Calculations on Bi on the Sn site in cubic Mg4HfSnO8 (space group F-43m) (1 out of 4) with optB88-vdW yield a net spin magnetic moment per cell of 0.999 μ_B and a max. atomic spin moment m_s of 0.161 μ_B.
Calculations on tetragonal ScHf4Rh5 (space group P4/mmm) with PET-MAD-S 1.6 (machine-learned potential) yield a ΔE_f of -0.93 eV per atom.